Simulation summary

## VScO3 (P63/mmc)
r²SCAN results
largest single-site spin moment (m$_{max}$): 1.909 μB
optical transition energy (median): 7.006 eV

## Ti3NiRh2 (P4/mmm)
PET-OMat-S (machine-learned potential) results
bulk modulus B: 174 GPa

## triclinic Cd$_{2}$Mn$_{2}$SSe$_{3}$ (P1, no. 1), ε_[001] = -1.2%, uniaxial
PBEsol+DMFT results
maximum long-time d-shell magnetic moment in the paramagnetic phase: 4.817 μB
maximum instantaneous local moment of a d shell: 4.836 μB

## triclinic Ta$_{5}$VRhNi (P1, no. 1), P1 site ordering, fraction of unlike pairs = 50%
r²SCAN results
cell volume per atom: 16.0 A^3/atom

## tetragonal ordered GaTe$_{0.5}$S$_{0.5}$ (P4/mmm, no. 123)
revTPSS results
density of electronic states g(E) within roughly 0.2 eV on either side of the Fermi level: 0.345 states/eV per atom
average electron speed at the Fermi level: 8.951 10⁵ m/s

## monoclinic BaSiP$_{2}$O$_{8}$ (C2/m, no. 12), -2.4% (001) biaxial strain
GGA-PBEsol results
remark: doubtful: two programs disagree under PBEsol
strain energy per atom: 12.88 meV atom⁻¹

## LaZnGe (P63/mmc)
SevenNet-l3i5 (machine-learned potential) results
cell volume per atom: 23.4 A^3/atom

## orthorhombic Ta$_{2}$FeCo$_{2}$ (Immm, no. 71)
EAM (force field) results
remark: doubtful: it relaxed to a cell whose proportions differ from the given one's by over 8%
Hill shear modulus: 64.14 GPa
Young's modulus E in the Hill approximation: 176.2 GPa
Poisson's ratio from the Hill-averaged bulk and shear moduli: 0.373
longitudinal wave speed c$_{L}$ in a polycrystal: 4.947 km s⁻¹
transverse wave speed c$_{T}$ in a polycrystalline solid: 2.223 km s⁻¹
Debye temperature from elastic constants: 311.9 K